Computed values

compound  symmetry  theory  work function Φ [eV]
A15 Mo3Sn(100)  Pm-3n  PBEsol  4.3